First-principles data

[GGA-PBE] hcp aluminium (10-10), 12.3 Å thin film: surface energy σ = 0.8 J/m²; vs measured: Al (fcc, Fm-3m): mean surface energy = 1.169 J/m² (polycrystal, ultrasonic measurement)
[LDA] InGaAlAs3 (P3m1), (11-20) surface, 4.1 Å film (remark: doubtful: it includes the strain energy of another functional's geometry): surface energy σ = 0.6 J/m²
[MACE-MPA-0 (machine-learned potential)] tetragonal rutile vanadium(IV) oxide (100), 4.5 Å thin film: surface energy σ = 0.8 J/m²
[GGA-PBEsol] FeB-type hafnium monosilicide (001), 10.4 Å thin film: surface energy σ = 2.6 J/m²
[GGA-PBE] CsCl-type TiRu (110), 10.9 Å thin film: surface energy σ = 2.5 J/m²
[SevenNet-0 (machine-learned potential)] ordered Mg0.75Zn0.25O (11-20) (R-3m), 7.5 Å thin film: surface energy σ = 2.0 J/m²
[PET-OMat-S (machine-learned potential)] ordered Ge0.25Si0.75C (010) (Cm), 4.3 Å thin film: surface energy σ = 1.4 J/m²
[optB88-vdW] PtCuAl4 (11-20) (R-3m), 6.2 Å thin film (remark: doubtful: it includes the strain energy of another functional's geometry): surface energy σ = 1.4 J/m²
[PET-OMat-S (machine-learned potential)] ordered Zr0.5Ti0.5Si (010) (Pmc21), 10.3 Å thin film: surface energy σ = 2.1 J/m²
[r²SCAN] Mg3NiC4 (010) (Immm), 4.3 Å thin film (remark: doubtful: it includes the strain energy of another functional's geometry): surface energy σ = 0.8 J/m²
[r²SCAN] fluorite-type AuGa2 (111), 14.1 Å thin film (remark: doubtful: it includes the strain energy of another functional's geometry): surface energy σ = 0.7 J/m²
[GGA-PBEsol] ordered Mg0.5Cd0.5Te (11-20) (P3m1), 4.6 Å thin film: surface energy σ = 0.3 J/m²
[r2SCAN+rVV10] hcp nickel (10-10) (P63/mmc), 6.4 Å thin film (remark: doubtful: it includes the strain energy of another functional's geometry): surface energy σ = 2.5 J/m²; vs measured: Ni (Fm-3m): mean surface energy = 2.28 J/m²
[GGA-PBEsol] rock-salt SnTe (Fm-3m), (001) surface, 9.4 Å film: surface energy σ = 0.3 J/m²
[SevenNet-0 (machine-learned potential)] CoNiGeSi (010) (Pmc21), 5.8 Å thin film: surface energy σ = 1.7 J/m²
[PET-OMat-S (machine-learned potential)] B31 nickel monosilicide (001), 14.0 Å thin film: surface energy σ = 1.8 J/m²